| Compound | Symmetry | System | Method | Remark | Result |
|---|---|---|---|---|---|
| P21/c HfO2 | - | epitaxially strained to the (101) plane of the polar phase at +2% biaxial strain, in its own lowest-energy orientation | r2SCAN+rVV10 | not checked against measurements | energy relative to the polar o-phase (Pca2_1) film 19.0 meV per formula unit |
| ordered Hf0.5Zr0.5O2 | Pc, No. 7 | O-site vacancy, O site, 2 Hf + 1 Zr neighbours at a mean 2.11 Å, net moment 0 μB at charge +2 and 1 μB at charge +1 | DFT (r2SCAN) | from an extrapolated curve; such barriers missed their lab check, and real ones can be far lower | classical electron capture barrier at charge +2 from the configuration coordinate diagram 0.05 eV |
| antipolar orthorhombic (Pbca) Hf0.5Zr0.5O2 with Ti on 6.25% of the cation sites | - | clamped to the polar phase's (001) plane at -1% biaxial strain, in its own lowest orientation, one quasi-random Hf15Zr15Ti2O64 cell | DFT (r2SCAN) | not checked against measurements | shortest axis of the pseudocubic unit cell 4.980 Å; b_pc (a_pc ≤ b_pc ≤ c_pc) 5.081 Å; largest pseudocubic lattice parameter 5.212 Å |
| cubic AsB | - | B-site Cr, +1 charge state with 2 unpaired e⁻, excluding scattering by free carriers | r2SCAN + T-matrix and Boltzmann transport | this method missed its lab check on dopants that give free carriers; leaves out scattering by the defect's spin or reorientation; rough, as it's largely extrapolated to long waves | phonon heat conductivity for 1 × 10²¹ defects per cubic centimeter at 300 K 41.0 W/(m·K) |
| Si(100)-(2×1), with one F on each dimer atom | - | etch step (*Si)2(*SiF)Si• + BCl3(g) → (*Si)2(*SiF)SiCl + BCl2(g) (the dangling bond taking Cl from BCl3), 1.18 nm² cell | r2SCAN+rVV10 | - | zero-point energy correction to the reaction energy, from separated reactants to separated products -0.04 eV |
| bare W(110) | - | reaction Hf(MeCp)2Me(OMe) → Hf(MeCp)2(OMe)* + Me* (Hf(MeCp)2Me(OMe) = methoxo(methyl)bis(methylcyclopentadienyl)hafnium) at a full inhibitor layer of trimethoxy(propyl)silane (bound by Si(nPr)(OMe)3 → SiC5H13O2* + CH2O* + ½ H2; 2.0 per nm²), less one molecule per cell,, 1.48 nm² cell | optB88-vdW//r2SCAN+rVV10 | not checked against measurements; other bonds change too; the reference layer relaxed to a lower form | reaction energy to the adsorbed products, relative to the separated reactants -1.27 eV |
| silicon (amorphous, hydrogenated, 10 at.% H, cell formula H12Si108) | - | reaction Si-Si + NH3 → Si-NH2 + H-Si of one molecule with one Si-Si bond, at one 2.48 Å bond picked for a low transition state, with the attacked Si bonded to 1 H and 3 Si, and the leaving Si to 4 Si at angles of 101°, 118° and 126° to the bond, with the molecule beside it, before it reacts | r2SCAN+rVV10 | a learned potential made the glass; other bonds change too | internuclear distance r(Si–Si), attacked atom to leaving atom 2.49 Å; r(Si_attacked–N_molecule) 4.03 Å; N(molecule)–H(transferred) distance 1.03 Å; internuclear distance r from the migrating H to the leaving-group Si 3.89 Å |
| acetic acid adsorbed on bare C54-TiSi2(001) | - | molecular adsorption, coverage 0.64 nm⁻² | r2SCAN+rVV10 | the thin slab distorts; the surface is metastable, as it has a lower form | surface deformation energy 0.19 eV; distortion energy of the adsorbate, E_dist,ads 3.71 eV; interaction energy of the deformed adsorbate and surface -6.14 eV; nonlocal dispersion contribution to the adsorption energy -0.34 eV |
| cyclo[CH(O)CHCH2CHCHCH]* → cyclo[CH(O)CHCHCHCHCH]* + H* on Ir(111) | - | - | optB88-vdW//rev-vdW-DF2 | the same calculation in rev-vdW-DF2 missed its lab check | E_a from the adsorbed reactant 0.73 eV |
| aqueous-phase deprotonation step [Cu(SO4)(H2O)5] → [Cu(SO4)(OH)(H2O)3]⁻ + H2O + H⁺ | - | ligand, in any protonation state: sulfate | LC-ωPBE-D3(BJ)/SMD//B3LYP-D4 with no outer waters and a literature proton hydration energy | the same calculation in ωB97M-V/SMD missed its lab check; the method's mean absolute error on like measurements is 4.1 log units | acid dissociation constant (pKa) at 25 °C 7.2 |
| cubic diamond (C) | - | N interstitial, q = -1, defect density 1×10²⁰ cm⁻³, without phonon-carrier scattering | HSE06 (partly with r2SCAN force constants) + T-matrix and Boltzmann transport | the same calculation in r2SCAN missed its lab check on dopants that give free carriers; from a small supercell, whose images affect the defect strongly | lattice thermal conductivity κ_L at 300 K for a boundary mean free path of 20 nm 66.2 W/(m·K); lattice thermal conductivity κ_L at 300 K for a boundary mean free path of 100 nm 192 W/(m·K); lattice thermal conductivity κ_L at 300 K for a boundary mean free path of 1000 nm 443 W/(m·K) |
| clean (0001) surface of ruthenium | - | reaction [CHO2]* + Ru(EtCp)2 → EtCp* + [CHO2]Ru(EtCp)* (Ru(EtCp)2 = bis(ethylcyclopentadienyl)ruthenium) at a full inhibitor layer of HCOOH (bound by HCOOH → CHO2* + ½ H2; 7.6 per nm²), simulation cell cross-section 1.57 nm² | rev-vdW-DF2//r2SCAN+rVV10 | not checked against measurements; from a constrained structure, not a true saddle; its electronic state is in doubt | TS energy relative to separated reactants 4.40 eV; E_TS − E_IS, with the adsorbed state as initial state (IS) 5.16 eV |